According to r2SCAN, an O atom (bonded to 2 Ga and 1 Zn at 1.81 to 1.95 Å) in InGaZnO₄ (amorphous, low density, 5.24 g/cm³) (quenched structure 8, no defects) (remark: such values missed their lab check; a learned potential made the glass) has a ¹⁷O QCC (C_Q) of 3.96 MHz and an electric field gradient asymmetry parameter of 0.37.